First-principles data

- BaBS3 [No. 14]: r²SCAN+rVV10 enthalpy of formation -1.25 eV per atom
- EuMnO3 [No. 62]: r²SCAN enthalpy of formation -2.75 eV per atom